| Formula | Symmetry | Functional | Compression modulus [GPa] |
|---|---|---|---|
| Cu$_2$SbNS$_8$ | C2 | rVV10 | 22 |